First-principles data

formula & symmetry & case & functional & remark & result \\
\hline
nitrided SiO$_2$ on the 4H-SiC{0001} faces & - & Si atom (bonded to 1 H at 1.48 Å and 3 C at 1.87 to 1.88 Å; bonded to the added H; 0.8 Å into the 4H-SiC from the interface at the Si face (0001) of 4H-SiC) at interstitial H (charge -1; 0.7 Å into the amorphous SiO2 from the interface at the Si face (0001) of 4H-SiC) in a stack & r2SCAN ΔSCF on HSE06 geometries & atoms' shifts narrowly missed their lab check; one small model of the interface; the frozen core made Si's shifts 12% too large in test molecules & Si 2p chemical shift relative to the same atom in the absence of the defect -0.62 eV \\
SiO$_2$ film on the Si(110) substrate & - & Si atom (bonded to 3 Si at 2.36 to 2.51 Å; 2.1 Å from the defect's centre; 8.9 Å into the Si from the interface) at a Si vacancy (charge 0; 8.6 Å into the Si from the interface) in a stack & r2SCAN ΔSCF on HSE06 geometries & atoms' shifts narrowly missed their lab check; one small model of the interface; the frozen core made Si's shifts 12% too large in test molecules & Si 2p chemical shift relative to the same atom in the absence of the defect 0.02 eV \\
Si$_3$N$_4$ film on the Si(001) substrate & - & Si atom (bonded to 1 H at 1.48 Å, 1 N at 1.80 Å and 2 Si at 2.41 to 2.47 Å; bonded to the added H; 0.5 Å into the Si from the interface) at interstitial H (charge -1; 1.0 Å into the Si from the interface) in a stack & PBEsol ΔSCF on HSE06 geometries & atoms' shifts narrowly missed their lab check; one small model of the interface; the frozen core made Si's shifts 12% too large in test molecules & Si 2p core-level binding-energy shift ΔE$_B$ from the average peak position inside the pristine silicon 0.08 eV; initial-state part of ΔE$_B$(Si 2p) w.r.t. the mean E$_B$ of interior sites in the Si with the defect absent -0.24 eV; ΔBE(Si 2p), final-state term, w.r.t. mean line inside defect-free Si 0.32 eV \\
Si4O5N2 on Si(001) & - & Si atom (bonded to 2 O at 1.66 to 1.75 Å, 1 N at 1.72 Å and 1 Si at 2.58 Å; 1.8 Å from the defect's centre; 1.3 Å into the amorphous Si4O5N2 from the interface) at an N vacancy (charge +1; 0.4 Å into the amorphous Si4O5N2 from the interface) in a stack & PBEsol ΔSCF on HSE06 geometries & atoms' shifts narrowly missed their lab check; one small model of the interface; atoms move off their sites; the frozen core made Si's shifts 12% too large in test molecules; includes this model's interface dipole & Si 2p core-level binding-energy shift ΔE$_B$ from the average peak position inside the pristine silicon 3.22 eV; initial-state part of ΔE$_B$(Si 2p) w.r.t. the mean E$_B$ of interior sites in the Si with the defect absent 2.42 eV; ΔBE(Si 2p), final-state term, w.r.t. mean line inside defect-free Si 0.80 eV \\
HfO$_2$/SiO$_2$ on strained Si$_{0.75}$Ge$_{0.25}$(001) with the in-plane lattice constant of Si & - & Si atom (bonded to 1 H at 1.48 Å and 3 Si at 2.32 to 2.35 Å; bonded to the added H; 4.7 Å into the Si0.75Ge0.25 from the Si0.75Ge0.25/SiO2 interface at the channel's upper face) at N on Si's site with added H (charge 0; 3.2 Å into the Si0.75Ge0.25 from the Si0.75Ge0.25/SiO2 interface at the channel's upper face) in a stack & HSE06 ΔSCF & atoms' shifts narrowly missed their lab check; one small model of the interface; the alloy is an ordered stand-in; the frozen core made Si's shifts 12% too large in test molecules & Si 2p BE shift (reference: mean line position inside defect-free Si$_{0.75}$Ge$_{0.25}$) -0.16 eV \\
SiO$_2$ on (001)-oriented Si$_{0.75}$Ge$_{0.25}$ strained to match the silicon lattice & - & Si atom (bonded to 3 Si at 2.34 to 2.35 Å and 1 Ge at 2.41 Å; 2.4 Å from the defect's centre; 7.5 Å into the Si0.75Ge0.25 from the interface) at interstitial H (charge -1; 8.7 Å into the Si0.75Ge0.25 from the interface) in a stack & r2SCAN ΔSCF on HSE06 geometries & atoms' shifts narrowly missed their lab check; one small model of the interface; the alloy is an ordered stand-in; the frozen core made Si's shifts 12% too large in test molecules & Si 2p BE shift (reference: mean line position inside defect-free Si$_{0.75}$Ge$_{0.25}$) -0.40 eV \\
HfO$_2$/SiO$_2$ (IL)/Si(001) & - & Si atom (bonded to 4 Si at 2.34 to 2.38 Å; 2.7 Å from the defect's centre; 1.8 Å into the Si from the Si/SiO2 interface at the channel's upper face) at interstitial H (charge -1; 0.9 Å into the Si from the Si/SiO2 interface at the channel's upper face) in a stack & HSE06 ΔSCF & atoms' shifts narrowly missed their lab check; one small model of the interface; the frozen core made Si's shifts 12% too large in test molecules & Si 2p core-level binding-energy shift ΔE$_B$ from the average peak position inside the pristine silicon -0.88 eV \\
diamond cubic Si & Fd-3m & Au on Si's site next to Ga on Si's site, charge -2, atom: Si with 3 Si at 2.32 to 2.36 Å and 1 Au at 2.36 Å, 2.4 Å from the defect & PBEsol ΔSCF on r2SCAN geometries & such values missed their lab check; one k-point can split like atoms by about 0.3 eV; the frozen core may make Si's shifts 10 to 20% too large & Si 2p core-level binding energy shift from the defect-free crystal -1.08 eV \\